First-principles data

We ran HSE06 on the (11-20) face of ordered Rb0.5K0.5CdAs in #164 (11.3 Å slab) and found that its theoretical direct band gap is 1.112 eV.
We ran GW (G₀W₀@r2SCAN) on RhAsTe in Pca21 and found that its theoretical direct band gap is 1.505 eV.
We ran HSE06 on the (10-11) surface of Li2CaAg2As2 in R-3m (7.5 Å film) and found that its theoretical direct band gap is 0.784 eV.
When B3N2P in I-4m2 is calculated with HSE06, the theoretical direct band gap is 2.594 eV.